Computed values

[LAK on r²SCAN geometries] amorphous InGaZnO4, Ga atom (with a share of the trapped electrons; neighbours O at 1.84, 1.97 and 2.02 Å; nearest metal Zn at 2.58 Å; 1.48 Å from the defect) at an O vacancy holding one H (charge -1; as H on metal; the missing O was bonded to 1 In and 2 Ga; nearest metals Ga at 1.5 Å, Zn at 1.6 Å, Zn at 2.3 Å, Ga at 2.5 Å and Ga at 3.0 Å) (remark: such values missed their lab check; a learned potential made the glass; metals trap two of the electrons, and in HSE06 such forms are almost never as stable as charge +1): ⁷¹Ga NMR quadrupolar coupling parameter C_Q = -30.9 MHz, asymmetry parameter η of the electric field gradient tensor = 0.53